Calculated properties

formula, space group, case, theory, remark, result
rock salt-type GaN:Sb (8.33% of cations), -, "unstressed, disorder represented by a single Ga44Sb4N48 quasirandom cell", DFT-LDA, not checked against measurements, lattice parameter a 4.262 Å
a parallel bilayer of PtSe2 on HfSe2 in AbC AbC stacking, -, "sites lettered from the bottom, anions in capitals, strained to a common lattice", rev-vdW-DF2, not checked against measurements, dipole potential step (upper vacuum relative to lower vacuum) -82.0 mV; interlayer shear mode of rigid layers 17.7 cm-1; rigid-layer breathing mode frequency 27.0 cm-1
gas-phase reaction Mo(OEt)5 → Mo(OH)(OEt)4 + C2H4, -, -, r²SCAN-D4//PBE0-D3(BJ), not checked against measurements, enthalpy of reaction at 298 K 67.4 kJ/mol
O-vacancy defect near the Hf0.5Zr0.5O2(100) (orthorhombic)/SiO2 (amorphous) interface, -, "5.7 Å into orthorhombic Hf0.5Zr0.5O2 from interface 2, site bonded to 2 Hf + 1 Zr", HISS, one site in one model; a metastable level in HSE06; a nearby site is lower; a lower state of another sort isn't counted; the same calculation in HSE06 missed its lab check, "E(+1/0) − Ev, orthorhombic Hf0.5Zr0.5O2 4.65 eV"
(2×1)-reconstructed Si0.5Ge0.5(100) surface with each dimer atom capped by a single H, -, "band of the antisymmetric N-C stretch of CH3 bonded to N (mixed with the skeletal bend at Hf bonded to three N and Si; rock of CH3 bonded to N; 3 modes per cell) at the reacting site after the step Si-H* + Hf(NMe2)4 → Si-Hf(NMe2)3* + HNMe2, in-plane cell area of 1.2 nm²", rev-vdW-DF2, one random arrangement of the alloy; the product may have lower forms, mean bond length ⟨r⟩ of the stretching bonds 1.452 Å
otherwise H-saturated Ge(110) surface, -, "gain peak (mostly the Ge-H stretch of GeH bonded to two Ge) in the infrared difference spectrum (after less before, reacting groups only, field normal to the surface, 20 cm-1 line width) of the step GeH3* → GeH* + H2(g) (at two bonded surface atoms (Ge-GeH3 and Ge-H)), in-plane cell area of 1.4 nm²", r²SCAN+rVV10, "not checked against measurements; this method's intensities are noisy on Si and Ge, and weak ones by twofold or more; the product may have lower forms", "integrated absorption intensity A gained per cell, as for one IR line of equal height 7.7 km/mol"
a-Al2O3 with a surface OH coverage of 7.2 per nm², -, "reaction C3H7Cl2Si* + H2 → C3H8Cl2Si + H* at a full inhibitor layer of trichloro(propyl)silane (bound by Si(nPr)Cl3 + H* → SiC3H7Cl2* + HCl; 2.7 per nm²), cell footprint 1.11 nm², gas pressure set to 10 Pa", transition-state theory on r²SCAN+rVV10, this method missed its lab check on layers' densities and losses; a higher saddle may lie on the way; one patch of a glass that a learned potential made; other bonds change too; the loss may only thin the layer; the slab has a lower form, "log10(net TOF / s⁻¹) at 150 °C, without competing reactions -21.6; log10(net TOF / s⁻¹) at 250 °C, without competing reactions -17.0; log10(net TOF / s⁻¹) at 350 °C, without competing reactions -13.9; log10(net TOF / s⁻¹) at 450 °C, without competing reactions -11.7"
the gas-phase dissociative ionization e⁻ + InBr2I → InBr2⁺ + I + 2 e⁻, -, -, B2GP-PLYP-D3(BJ)//ωB97X-D3(BJ), not checked against measurements, thermochemical threshold at 0 K 10.41 eV
regular O atom near the interface of amorphous SiO2 on β-Ga2O3(-201), -, "1.3 Å into the amorphous SiO2 from interface 2, total charge +1, reaction: among the atoms of O-H, a step that breaks Ga-O, Ga-O and O-H and forms O-H", r²SCAN, one path at one site in one model; a more direct path may be much lower; the products have a lower arrangement; not checked against measurements, reverse barrier 0.11 eV
a-HfO2 with a surface OH coverage of 6.7 per nm², -, "dichlorobis(cyclopentadienyl)hafnium adsorbed on a full inhibitor layer of acetic acid (bound by AcOH + OH* → C2H3O2* + H2O; 6.7 per nm²), A = 1.19 nm² per cell", transition-state theory on optB88-vdW//r²SCAN+rVV10, not checked against measurements; one patch of a glass that a learned potential made; with estimated vibrations, Arrhenius activation energy of molecular desorption at 250 °C 1.02 eV; log10(k_des/s⁻¹) for molecular desorption at 150 °C 5.4; log10(k_des/s⁻¹) for molecular desorption at 250 °C 7.8; log10(k_des/s⁻¹) for molecular desorption at 350 °C 9.3
L12 Al3Sc, Pm-3m, Y on Sc's site, GGA-PBEsol, not checked against measurements, "hydrostatic strain-induced shift in formation energy at ΔV/V = -1.5% 68 meV; hydrostatic strain-induced shift in formation energy at ΔV/V = +1.5% -66 meV; strain-induced change in formation energy, (001) biaxial strain of -2% 147 meV; strain-induced change in formation energy, (001) biaxial strain of +2% -132 meV; change in defect formation energy at -1% strain under uniaxial stress along [100] 29 meV; change in defect formation energy at +1% strain under uniaxial stress along [100] -28 meV"
Cu, Fm-3m, "adsorbed atomic H on the (111) surface, unreconstructed, with the A step (close-packed, with a square microfacet), on the vicinal (557) surface with terraces 12.4 Å wide, one H per 7.6 Å of step, with H in the terrace's middle, in an fcc hollow, bonded to 3 Cu of the terrace", GGA-PBEsol, -, height relative to the unrelaxed terrace 0.93 Å; nearest H–Cu separation 1.72 Å
β-N4Si3, -, "point defect C_N, neutral defect with 1 unpaired electron, 2c nitrogen position on the 3-fold axis, 1e20 defects per cm³", r²SCAN + T-matrix and Boltzmann transport, this method missed its lab check; leaves out scattering by the defect's spin or reorientation; this method makes the pure crystal's conductivity far too high, lattice thermal conductivity perpendicular to the c axis at 300 K 127 W/(m·K); lattice thermal conductivity along the c axis at 300 K 286 W/(m·K)
"cyclo[C(CH3)(SiH3)CHCHCHCH](ad) → CH3C5H4(ad) + SiH3(ad) on PtSi(011) (Si-terminated, axes b < a < c)", -, -, harmonic transition-state theory on rev-vdW-DF2, this method missed its lab check on barriers, "200 °C forward rate constant, log10(k/s⁻¹) 0.4; 300 °C forward rate constant, log10(k/s⁻¹) 2.5; 400 °C forward rate constant, log10(k/s⁻¹) 4.0; log10 of the backward rate constant in site⁻¹ s⁻¹ at 300 °C and unit coverages -4.1; log10 of the reactive sticking probability at 300 °C -0.8"
hafnon (HfO4Si), -, "point defect Al_Si, charge 0, spin 1/2, about Cs symmetry, nucleus: Si with 4 O at 1.62 to 1.64 Å, 3.95 Å from the atom with the most spin", DD-PBE0 on HSE06 geometries, "a lower, rearranged state exists", integrated spin magnetization in the atom's Voronoi volume 0.000 electrons
CH4* → CH3* + H* on Al/Ir-terminated IrAl(110), -, -, rev-vdW-DF2, -, "transition-state C–H bond length for the bond being broken 1.48 Å; ν_imag of the transition state (magnitude, slab frozen) 791 cm-1; net atomic Bader charges summed over the adsorbate in the transition state -0.05 e; ZPE correction to Ea,fwd -0.09 eV"
non-crystalline Ga-Zn oxide of metal composition Ga:Zn = 1:2, -, "O atom (bonded to 2 Ga and 1 Zn; 3.17 Å from the defect) at interstitial H (charge +1; as a hydroxyl; nearest metals Zn at 2.3 Å, Zn at 2.4 Å, Ga at 2.5 Å, Zn at 2.5 Å and Zn at 2.6 Å)", r²SCAN, such values missed their lab check; a learned potential made the glass, ¹⁷O quadrupole coupling C_Q (eQV_zz/h) 5.71 MHz; quadrupole asymmetry parameter η 0.23
ionization of [Ti(C2O4)(OH)2(H2O)2] in water to its conjugate base [Ti(C2O4)(OH)3(H2O)]⁻ and H⁺, -, "ligand, in any protonation state: oxalate", ωB97M-V/C-PCM//B3LYP-D4 with no outer waters and a literature proton hydration energy, the same calculation in ωB97M-V/SMD missed its lab check, acid ionization constant (pK_a) at 25 °C -1.7
interstitial H at the coincidence interface of B20 CoSi(001) with Ta-terminated WC-type TaN(0001), -, "solute coverage 1 atom per 1.54 nm², 8:21 coincidence cell, 0° rotation, TaN strained -0.5% and -1.5%", r²SCAN, "not checked against measurements; an idealized interface, with no sites tried inside the TaN; the host has moments that may be an artifact; the interface was relaxed in a higher electronic state; the conductor would break within itself first", "bulk-to-free-surface segregation energy of an interstitial solute, bulk CoSi to TaN fracture surface (negative ⇒ segregation favoured) -2.37 eV"
bare Mo(110) substrate, -, "ordered monolayer of the phosphonic acid C8H19O3P (R-PO(OH)2 → RPO3* + H2, R = octyl), grafting density 3.58 molecules/nm², 1 per simulation cell", rev-vdW-DF2, this kind of calculation missed its lab check; such tilts were far too large, chain tilt θt away from the perpendicular to the surface 51 deg
TiSi, Pnma, "free-standing 0.82 nm diameter [001] nanowire, 18 atoms per repeat, as Ti9Si9", RPBE on rescaled r²SCAN geometries, not checked against measurements, excess energy with respect to bulk at 0 K 0.780 eV/atom; excess energy per unit nominal surface area at 0 K 1.71 J/m2
O vacancy with added S near the interface of SiO2 on Si3N4, -, 0.2 angstroms inside the Si3N4 (amorphous) from interface 1, HSE, one site in one model; not checked against measurements, "Eb(S) at constant q = 0 (vs. free S atom, Eb > 0 means bound) 4.10 eV; Eb(S) at EF = EV of a-Si3N4 (vs. free S atom, Eb > 0 means bound) 4.10 eV; S binding energy with EF at midgap of a-Si3N4 (free-atom reference, positive = bound) 4.10 eV"
AlPd, P213, stoichiometric composition, r²SCAN + transition-state theory with r²SCAN vibrations, this method missed its lab check on diffusion in compounds, Arrhenius activation energy of the mass-transport diffusion coefficient of complete formula units (not a tracer coefficient) at 300 °C 3.64 eV; log10 of the mass-transport (not tracer) diffusion coefficient of whole formula units in cm²/s at 100 °C -48.9; log10 of the mass-transport (not tracer) diffusion coefficient of whole formula units in cm²/s at 300 °C -31.8; log10 of the mass-transport (not tracer) diffusion coefficient of whole formula units in cm²/s at 400 °C -27.0; D0 for net transport of whole formula units (not tracer) 2 cm²/s; activation volume ΔV* of the net-transport diffusion coefficient of complete formula units (not a tracer coefficient) 1.12 atomic volumes
a-SiO2 with a surface OH coverage of 4.1 per nm², -, "reaction O-H* + Ru(dmpd)2 → O-Ru(dmpd)* + Hdmpd (Ru(dmpd)2 = bis(2,4-dimethylpentadienyl)ruthenium) at a full inhibitor layer of bis(dimethylamino)dimethylsilane (bound by SiMe2(NMe2)2 + H* → SiC4H12N* + C2H7N; 2.1 per nm²), A = 1.45 nm² per cell", ωB97M-V//r²SCAN+rVV10, not checked against measurements; one patch of a glass that a learned potential made; the slab has a lower form, "reaction energy before product desorption, relative to the separated reactants 0.38 eV"
gaseous Ta(NtBu)F, -, name: (tert-butylimido)fluorotantalum, ωB97X-D3(BJ), -, net atomic charge of tantalum in the Hirshfeld scheme 0.45 e; net Hirshfeld charge on the t-butylimido ligand -0.21 e; net atomic charge of fluorine in the Hirshfeld scheme -0.24 e
the gas-phase dissociation PH(iPr)⁺ (rearranged) → PH + iPr⁺, -, -, ωB97M-V//ωB97X-D3(BJ), not checked against measurements, dissociation energy D_0 2.28 eV
InGaZnO4, P2/m, "N on O's site next to a vacancy of O, with its cations ordered, on the O site with 2 Ga + 2 Zn neighbours at a mean 1.99 Å and the O site with 2 Ga + 2 Zn neighbours at a mean 1.99 Å, net spin 1 μB at charge +2 and 0 μB at charge +1, in a metastable form at charge +2", HSE, the pair isn't bound at some charges, (2+/+) charge transition level above the VBM 0.56 eV; (2+/+) charge transition level below the CBM 2.46 eV
gas-phase reaction Ru(C2H5)Cp(CO)2 + SiF(OSiH3)3 → RuCpF(CO)2 + Si(OSiH3)3(CH2CH3), -, second reactant: a molecular model of a fluoride; surface modeled: silica, ωB97M-V//ωB97X-D3(BJ), -, ratio of the Eckart tunneling-corrected to the uncorrected rate constant for the highest TS at 100 °C 1; ratio of the Eckart tunneling-corrected to the uncorrected rate constant for the highest TS at 200 °C 1; ratio of the Eckart tunneling-corrected to the uncorrected rate constant for the highest TS at 300 °C 1; ratio of the Eckart tunneling-corrected to the uncorrected rate constant for the highest TS at 400 °C 1
"amorphous mixed oxide of indium, gallium and zinc in the atomic proportions 1:1:4", -, "O atom (bonded to 1 Ga and 2 Zn; 3.29 Å from the defect) at an O vacancy holding one H (charge +1; as H on metal; the missing O was bonded to 1 Ga and 2 Zn; nearest metals Zn at 1.9 Å, Ga at 1.9 Å, Zn at 2.3 Å, Zn at 3.5 Å and In at 3.6 Å)", r²SCAN, "not checked against measurements; a learned potential made the glass; without the cell's charged background, about 0.2 eV higher per unit of positive charge; with the core hole its sign may differ", initial-state chemical shift of the O 1s binding energy from its mean in the defect-free film -0.19 eV; initial-state O 1s core-level binding energy shift relative to the same atom in the defect-free structure 0.15 eV
the gas-phase ligand exchange Co(acac)2 + BH3 → CoH(acac) + BH2OC(CH3)(CHC(CH3)(O)), -, acac: acetylacetonate, PBE0-D3(BJ)//ωB97X-D3(BJ), not checked against measurements, ΔH_rxn at 298 K 5.8 kJ/mol
Al2Ru, I4/mmm, structure optimized with r2SCAN, r²SCAN+SOC, "its Fermi surface is small, so slight doping could change this greatly; it has a gap, or nearly one, in some functional, so may be no metal", "ρ₀λ product along a (constant mean free path approximation) 479 ×10⁻¹⁶ Ω m²; c-axis ρ₀λ figure of merit in the constant-mean-free-path approximation 341 ×10⁻¹⁶ Ω m²; resistivity × mean free path (constant MFP, based on direction-averaged conductivity) 422 ×10⁻¹⁶ Ω m²"
bilayer of H-WSTe (Te-W-S from the bottom) on WSe2 sliding from AbA BaB to AbA CbC stacking, -, "sites labeled bottom to top, uppercase for anions and lowercase for cations, strained to the same lattice parameter", rev-vdW-DF2, not checked against measurements; sensitive to the choice of valence shells, interlayer binding energy per unit area in the AbA BaB configuration 24.31 meV/Å^2; energy barrier for sliding out of AbA BaB stacking 42.24 meV per unit cell; sliding barrier per unit area Eb/A from AbA BaB stacking 4.420 meV/Å^2; interlayer sliding barrier starting from AbA CbC stacking 0.91 meV per unit cell; max. interlayer shear stress (initial stacking AbA BaB) 812 MPa